Computed values

When ZrW2Mo [P2/m] is calculated with DFT-PBE, the E_form is 0.07 eV/atom.
We ran DFT-r2SCAN on Zr3SiO8 [#215] and found that its E_form is -3.58 eV/atom.
When SrNi2As2 [#129] is calculated with PET-OMat-S (machine-learned potential), the E_form is -0.65 eV/atom.
When TaCoAl4 [R-3m] is calculated with PET-OMat-S (machine-learned potential), the E_form is 0.03 eV/atom.
We ran RPBE on Al8C3Si3 [#8] (remark: doubtful: it includes the strain energy of another functional's geometry) and found that its E_form is 0.18 eV/atom.
We ran rVV10 on CuO [#64] and found that its E_form is -0.57 eV/atom. In the lab, CuO (tenorite, C2/c) shows a formation enthalpy of -157.3 kJ/mol (298 K).
We ran SevenNet-l3i5 (machine-learned potential) on KYIrO4 [#107] and found that its E_form is -1.76 eV/atom.
When NbCo2Al [#123] is calculated with PW91, the E_form is -0.32 eV/atom.
We ran DFT (LDA) on PbFeZr2O6 [#123] (remark: doubtful: it includes the strain energy of another functional's geometry) and found that its E_form is -2.32 eV/atom.
We ran DFT (LDA) on LaSbN2I2 [#25] (remark: doubtful: it includes the strain energy of another functional's geometry) and found that its E_form is -0.63 eV/atom.
When NiAuAg6In4 [#8] is calculated with DFT-r2SCAN (remark: doubtful: it includes the strain energy of another functional's geometry), the E_form is -0.03 eV/atom.
When TiSSe [P3m1] is calculated with DFT-PBE (remark: doubtful: it includes the strain energy of another functional's geometry), the E_form is -1.19 eV/atom.
We ran PET-OMat-S (machine-learned potential) on Sn3Si4Ge7 [#8] and found that its E_form is 0.06 eV/atom.
When Sr2GaTaO6 [C2/m] is calculated with DFT-PBEsol (remark: doubtful: it includes the strain energy of another functional's geometry), the E_form is -2.84 eV/atom.
We ran r2SCAN+rVV10 on ordered Cd0.5Zn0.5S0.5Se0.5 [#156] (remark: doubtful: it includes the strain energy of another functional's geometry) and found that its E_form is -0.80 eV/atom.
When ordered PbHf0.5Zr0.5O3 [#123] is calculated with rSCAN (remark: doubtful: it includes the strain energy of another functional's geometry), the E_form is -2.78 eV/atom.